Computed values

vtms adsorbed on Cu(111), vtms: vinyltrimethylsilane, SiC5H12 by rev-vdW-DF2 => vibrational zero-point energy change accompanying adsorption -0.01 eV, Bader net charge Q_ads -0.09 e, work function change upon adsorption at one adsorbate per 0.9 nm² -0.89 eV, highest-frequency harmonic mode of the adsorbate 3045 cm⁻¹
Mo(C6H6)2 adsorbed on Mo(321) by rev-vdW-DF2 => vibrational zero-point energy change accompanying adsorption -0.22 eV, Bader net charge Q_ads -1.76 e, work function change upon adsorption at one adsorbate per 1.67 nm² -0.69 eV, highest-frequency harmonic mode of the adsorbate 3140 cm⁻¹
CH3C(CH2)OH adsorbed on Ir(211) by rev-vdW-DF2 => vibrational zero-point energy change accompanying adsorption 0.03 eV, Bader net charge Q_ads 0.00 e, work function change upon adsorption at one adsorbate per 1.09 nm² -0.76 eV, highest-frequency harmonic mode of the adsorbate 3488 cm⁻¹
Al(CH₃)F₂ adsorbate on the Al/Ir-terminated IrAl(110) facet by rev-vdW-DF2 => vibrational zero-point energy change accompanying adsorption 0.02 eV, Bader net charge Q_ads -0.28 e, work function change upon adsorption at one adsorbate per 1.02 nm² 0.00 eV, highest-frequency harmonic mode of the adsorbate 3013 cm⁻¹